DFT results

| compound | symmetry | functional | result |
|---|---|---|---|
| KThCu2P2 | P-3m1 | r2SCAN | volume 21 Å³ per atom |
| strontium platinum boride (SrPt4B4) | No. 87 | r2SCAN | abs(CQ) for B 1.08 MHz; highest NQR transition frequency for B 0.591 MHz |
| indium neptunium bromide (In2NpBr6) | No. 14 | r2SCAN+rVV10 shifted to the HSE06 gap | index of refraction for 589 nm light polarized perpendicular to the bc-plane 2.35; n (E ∥ b, λ = 589 nm) 2.40; real part of the refractive index for E ∥ c at 589 nm 2.41 |
| lanthanum manganese rhodium phosphide (La2Mn3RhP4) | No. 115 | r2SCAN | ΔEf -1.1 eV atom⁻¹ |